Compound, Symmetry, Theory, Remark, Magnetic moment per atom [Bohr magnetons per atom]
ScHf3C4, P21/m, r2SCAN meta-GGA, -, 0.0
Li3As4O12, P-1, r2SCAN+rVV10, the magnetic order is undecided, 0.1
CsCu2PaSe4, P2/m, r2SCAN meta-GGA, -, 0.0
CsPb26HSe26, Fm-3m, r2SCAN meta-GGA, -, 0.0
Zr7Sn15TcSbO48, P1, r2SCAN meta-GGA, -, 0.1
Na2PtAl2, R-3m, r2SCAN meta-GGA, -, 0.0
Ag15Pd2Ir15S32, P2, r2SCANh, -, 0.0
Ca4Sn9Te13, I4/m, r2SCAN meta-GGA, -, 0.0
InGa2Te3, C2/m, r2SCAN+rVV10, -, 0.0
Ba4O3, R-3m, rev-vdW-DF2, -, 0.0
MoO2(TeO3), P2_1/m, r2SCAN+rVV10, -, 0.0
K2Nb6P3S6, P-62m, r2SCAN meta-GGA, -, 0.0
Ga4Sb3Se4, P312, r2SCAN+D4, -, 0.0
V3MoN5, P63mc, r2SCAN meta-GGA, -, 0.0
barium metatantalate, P4/mmm, r2SCAN meta-GGA, -, 0.0
WNiP2, Pmn2_1, r2SCAN meta-GGA, -, 0.0
Cs2Be17NiHf18SnTe17, C2, r2SCAN+rVV10, -, 0.0
SrLaZnTaO6, Pc, HSE06 hybrid DFT, -, 0.0
Hf3GaPb2B3, P321, GGA-PBEsol, -, 0.0
Mg2CdN2, R-3m, r2SCAN+rVV10, -, 0.0
Pt2GaGe, Pmn21, r2SCAN meta-GGA, -, 0.0
Sr2YN2, R-3m, r2SCAN+rVV10, -, 0.0
tantalum ditelluride, R3m, r2SCAN+rVV10, -, 0.0
antiperovskite Ti3TlC, -, r2SCAN meta-GGA, -, 0.0